DFT results

Si(100)-(2×1):OH,H (one pair per dimer, OH confined to one side of the dimer row), MoCl5 adsorbed on a full inhibitor layer of (dimethylamino)trimethylsilane (bound by SiMe3(NMe2) + H* → SiC3H9* + C2H7N; 3.4 per nm²), less one molecule per cell,, 1.18 nm² cell, gas at 10 Pa
functional: transition-state theory on rev-vdW-DF2//r2SCAN+rVV10
remark: not checked against measurements; an electron may have moved between the precursor and the surface; with estimated vibrations
log10 of the fractional coverage of physisorbed or chemisorbed intact molecules in equilibrium with the gas at 400 °C, not counting reactions: -5.6